First-principles data

Crystal, Space group, Case, Functional, Bulk elastic modulus [GPa], measured
orthorhombic B4 Re1 V1 W2, Pmm2, -, r²SCAN, 345, -
ferruccite (NaBF₄), Cmcm, -, PBE, 21, -
EuB2C2, I4/mcm, -, PBE, 140, -
hexagonal Bi1 S2 Ti1, P6₃/mmc, -, r²SCAN, 74, -
cubic Cs2 F6 Ru1 Tl1, Fm3̄m, -, r²SCAN, 41, -
Hf3Ni2CuAl3, P-62m, -, r²SCAN, 151, -
hexagonal EuCl₃, -, -, r²SCAN, 34, -
CaNi2As2, P4/nmm, -, r²SCAN, 110, -
cubic N1 Ni3 Pt1, Pm3̄m, -, r²SCAN, 239, -
monoclinic Co2 Cs1 Nb1 O6, C2/m, -, r²SCAN+rVV10, 67, -
TaBe2, P6/mmm, -, r²SCAN, 179, -
hexagonal P5 Ta1 Ti4, P6̄m2, -, r²SCAN, 156, -
RhGe, Pnma, no spin, r²SCAN, 169, -
BaCaRe2N4, P4/mmm, -, r²SCAN, 145, -
monoclinic ZrO₂, -, -, PBE, 187, "bulk modulus 210 GPa (ZrO2 type, 7-coordinated)"
β-VO(PO4), Pnma, -, r²SCAN+U, 51, -
L12 ScPd₃, Pm3̄m, -, r²SCAN, 159, -
rhombohedral Cd1 O6 Sn1 Ti2, R3̄, -, r²SCAN, 40, -
tetragonal Be3 Co1 Ni1, P4/mmm, -, r²SCAN, 187, -
CaLa2Se4, I-42d, no spin, r²SCAN, 58, -
hexagonal Mn1 Si1 Ti1, P6̄2m, -, r²SCAN, 124, -
L21 Ni₂ZrSn, -, -, r²SCAN, 162, -
orthorhombic NaClO₄, -, -, PBE, 19, -
orthorhombic B3 C1 K1 N2, Amm2, -, r²SCAN, 102, -
DyPtCuGe2, I-4m2, -, PBE, 114, -
hexagonal Au2 Ga2 Gd1 Zr1, P6̄m2, -, r²SCAN, 110, -
cubic H1 Rh3 Ta1, Pm3̄m, -, r²SCAN, 282, -
Tb2Pt3AuGe2, P21, no spin, PBE, 125, -
cubic Ba1 Cd2 Eu1, Fm3̄m, -, r²SCAN, 26, -
rhombohedral Cl1 Dy1 O1, R3̄m, -, r²SCAN+rVV10, 45, -
hexagonal La₂O₂S, P3̄m1, -, r²SCAN, 104, -
ThMgSn, I4/mmm, -, r²SCAN, 72, -